Simulation summary

GGA-PBEsol run on In3Co3Ir3HfLu2 in Imm2 (remark: not the ground state) finished: formation enthalpy = -0.41 eV per atom
GGA-PBEsol run on Mg2VO4 in C2/m finished: formation enthalpy = -2.49 eV per atom
r²SCAN+rVV10 run on Rh9NbTa2 in P-3m1 finished: formation enthalpy = -0.63 eV per atom
SevenNet-0 (machine-learned potential) run on Ag2InO4 in I41/a finished: formation enthalpy = -0.59 eV per atom